rhombohedral CsTmO2 in R-3m, #166 | HSE (remark: 4f levels left out) | theoretical band gap: 3.85 eV
hexagonal LuCuTe2 in P63mc, #186 | r²SCAN | net magnetic moment: 0.00 μB per atom
hexagonal CaZn2F6 in P63/mcm, #193 | r²SCAN | net magnetic moment: 0.00 μB per atom
Y7As3Te3Cl6 in Cm | r²SCAN+rVV10 | formation energy: -2.07 eV per atom
cubic Co3Al3Si4 in Im-3m, #229 | GGA-PBE | volume: 13.3 Å³ per atom
orthorhombic LaNi4Cu2Ge2 in Cmcm, #63 | r²SCAN | formation energy: -0.26 eV per atom
tetragonal Tl11InI8 in P4, #75 | GGA-PBE | density: 6.42 g/cm³ | energy above competing phases: 136 meV/atom | cohesive energy: 2.15 eV/atom | states at Fermi level: 0.03 per eV per atom
orthorhombic RbTiF4 in Imma, #74 | r²SCAN | volume: 17.8 Å³ per atom
RbBiAl2O6 in P312 | r²SCAN+rVV10 | formation energy: -2.24 eV per atom
monoclinic AlHSe in P21/c, #14 | r²SCAN+rVV10 | volume: 16.8 Å³ per atom
orthorhombic FeSeBr in Pca21, #29 | r²SCAN+rVV10 | theoretical band gap: 0.81 eV
tetragonal Li2SrCa2 in P42/mnm, #136 | GGA-PBE | theoretical band gap: 0.00 eV